silicon (111) surface, initially bare with a (2×2) adatom and rest-atom structure, with 10.4 × 10¹⁴ H atoms/cm² adsorbed, removal of one surface atom as SiH3(g), 1.53 nm² surface cell; HSE06//r²SCAN+rVV10 (remark: not checked against measurements; a rebuilt layer, which a real surface needn't reach; an upper bound); removal energy at the easiest site found, with any ligands taken from the surface: 2.92 eV
OH-terminated amorphous Al₂O₃ (restructured, HF uptake of 7.2 molecules nm⁻²), removal of one surface atom as AlF3(g), 1.11 nm² surface cell; r²SCAN+rVV10 (remark: not checked against measurements; a rebuilt layer, which a real surface needn't reach; an upper bound; one patch of a glass that a learned potential made); removal energy at the easiest site found, with any ligands taken from the surface: 3.34 eV
HBr-adsorbed a-HfO₂ (10.0 HBr/nm², initially bare surface), removal of one surface atom as H2O(g), 1.20 nm² surface cell; RPBE//r²SCAN+rVV10 (remark: not checked against measurements; a rebuilt layer, which a real surface needn't reach; an upper bound; one patch of a glass that a learned potential made); removal energy at the easiest site found, with any ligands taken from the surface: 0.88 eV
Br adsorbed on clean TiN(100), coverage 8.4 nm⁻², removal of one surface atom as TiBr(g), 0.71 nm² surface cell; r²SCAN+rVV10 (remark: not checked against measurements; an upper bound); removal energy at the easiest site found, with any ligands taken from the surface: 6.79 eV
I/Cu(111) with 13.7 I atoms nm⁻² adsorbed on the originally clean surface, removal of one surface atom as CuI2(g), 0.66 nm² surface cell; r²SCAN+rVV10 (remark: not checked against measurements; a rebuilt layer, which a real surface needn't reach; an upper bound; r2SCAN+rVV10's magnetism here may be an artefact); removal energy at the easiest site found, with any ligands taken from the surface: 2.45 eV
initially bare Ge(100), with buckled dimers (p(2×2)), after adsorbing 12.5 N per nm², removal of one surface atom as Ge(g), 1.28 nm² cell; HSE06//r²SCAN+rVV10 (remark: not checked against measurements; a rebuilt layer, which a real surface needn't reach; an upper bound); removal energy at the easiest site found, with any ligands taken from the surface: 3.77 eV
rearranged model of NH₂- and NH-bearing amorphous Si₃N₄ with HF adsorbed at an areal density of 6.9 nm⁻², removal of one surface atom as NH3(g), 1.16 nm² surface cell; rev-vdW-DF2//r²SCAN+rVV10 (remark: not checked against measurements; a rebuilt layer, which a real surface needn't reach; an upper bound; one patch of a glass that a learned potential made); removal energy at the easiest site found, with any ligands taken from the surface: 0.49 eV
Si0.5Ge0.5(100)-(2×1), with one H on each dimer atom, after adsorbing 0.8 HF per nm², removal of one surface atom as SiHF(g), 1.23 nm² cell; rev-vdW-DF2//r²SCAN+rVV10 (remark: not checked against measurements; a rebuilt layer, which a real surface needn't reach; an upper bound; one random arrangement of the alloy); removal energy at the easiest site found, with any ligands taken from the surface: 3.78 eV
HBr/MgO(100) (2.8 molecules nm⁻² adsorbed on the clean surface), removal of one surface atom as H2O(g), 1.41 nm² surface cell; r²SCAN+rVV10 (remark: not checked against measurements; a rebuilt layer, which a real surface needn't reach; an upper bound); removal energy at the easiest site found, with any ligands taken from the surface: 2.05 eV
initially bare AlN(10-10), after replacing 3.2 N per nm² by 3 Br each, removal of one surface atom as AlBr3(g), 0.93 nm² cell; RPBE//r²SCAN+rVV10 (remark: not checked against measurements; a rebuilt layer, which a real surface needn't reach; an upper bound); removal energy at the easiest site found, with any ligands taken from the surface: 0.95 eV
hydroxylated bixbyite In2O3(111), with 3.4 bridging OH per nm², after adsorbing 2.3 HCl per nm², removal of one surface atom as H2O(g), 1.78 nm² cell; HSE06//r²SCAN+rVV10 (remark: not checked against measurements; a rebuilt layer, which a real surface needn't reach; an upper bound); removal energy at the easiest site found, with any ligands taken from the surface: 0.74 eV
H adsorbed on clean InP(110), coverage 12.2 nm⁻², removal of one surface atom as InH3(g), 1.47 nm² surface cell; r²SCAN+rVV10 (remark: not checked against measurements; a rebuilt layer, which a real surface needn't reach; an upper bound); removal energy at the easiest site found, with any ligands taken from the surface: 3.20 eV
hydrogen-modified NiSi(010) (initially bare, 14.2 adsorbed H/nm², Pnma indexing with b as the smallest lattice constant), removal of one surface atom as SiH4(g), 1.13 nm² surface cell; rev-vdW-DF2//r²SCAN+rVV10 (remark: not checked against measurements; a rebuilt layer, which a real surface needn't reach; an upper bound; the starting surface has a lower form); removal energy at the easiest site found, with any ligands taken from the surface: 2.51 eV
I/Al(110) with 8.9 I atoms nm⁻² adsorbed on the originally clean surface, removal of one surface atom as AlI3(g), 0.90 nm² surface cell; RPBE//r²SCAN+rVV10 (remark: not checked against measurements; a rebuilt layer, which a real surface needn't reach; an upper bound); removal energy at the easiest site found, with any ligands taken from the surface: -0.15 eV
HCl-adsorbed a-InGaZnO₄ (12.0 HCl/nm², initially bare surface), removal of one surface atom as ZnCl2(g), 1.16 nm² surface cell; RPBE//r²SCAN+rVV10 (remark: not checked against measurements; a rebuilt layer, which a real surface needn't reach; an upper bound; one patch of a glass that a learned potential made); removal energy at the easiest site found, with any ligands taken from the surface: 0.61 eV
4H-SiC(0001) surface with one OH on every topmost Si atom, after substitution of Cl for 3.1 OH per nm², removal of one surface atom as SiCl(g), 0.98 nm² surface cell; RPBE//r²SCAN+rVV10 (remark: not checked against measurements; an upper bound; on the hexagonally stacked one of this polytype's two terraces; the starting surface has a lower form); removal energy at the easiest site found, with any ligands taken from the surface: 7.55 eV
Br/Mo(110) with 3.6 Br atoms nm⁻² adsorbed on the originally clean surface, removal of one surface atom as Mo(g), 0.84 nm² surface cell; r²SCAN+rVV10 (remark: not checked against measurements; an upper bound); removal energy at the easiest site found, with any ligands taken from the surface: 7.22 eV
rearranged form of bare β-Ga2O3(010), after adsorbing 7.3 HF per nm², removal of one surface atom as GaF3(g), 1.37 nm² cell; r²SCAN+rVV10 (remark: not checked against measurements; a rebuilt layer, which a real surface needn't reach; an upper bound); removal energy at the easiest site found, with any ligands taken from the surface: 4.51 eV